InGaS2 (I4/mcm), neutral S interstitial, 32-atom cell by hybrid DFT (HSE06) -> near-Fermi-level density of states (DOS, window half-width ≈ 0.4 eV) 0.067 states/eV per atom
NiIn2 (Fm-3m, #225) by DFT (r2SCAN) (remark: doubtful) -> near-Fermi-level density of states (DOS, window half-width ≈ 0.4 eV) 0.397 states/eV per atom
Zr3RhCu2Al3 (P-62m, #189) by MACE-MPA-0 (machine-learned potential) -> mean atomic volume 17.2 Å3/atom
thortveitite-type Cd2V2O7 by hybrid DFT (HSE06) -> θ_D^el 350.4 K
TlCdBr3 (Pnma), (001) surface, 7.6 Å film by SG4 -> CBM depth below vacuum 3.02 eV
Sc6Ge2PS3 (P-1, #2), substitutional O on the S site (site 1 of 2), 1 in 9 by GAM -> near-Fermi-level density of states (DOS, window half-width ≈ 0.4 eV) 0.303 states/eV per atom
Au2Ag6Sb, slab cut parallel to the (010) plane, about 13 Å thick (on the ordered crystal's own axes), with Cd for the outermost Ag by DFT-PBEsol -> average distance from each atom to its closest neighbor 2.853 Å, separation of the outermost nuclei along the surface normal 12.16 Å, separation between a replacement atom and the closest atom in the rest of the thin film 2.842 Å
Y4Ni3RuGa (Cm) by HSEsol (remark: doubtful: it includes the strain energy of another functional's geometry) -> mixing energy relative to Y4Ni4Ga and Y4Ru4Ga in the C2/m structure -20.11 meV per atom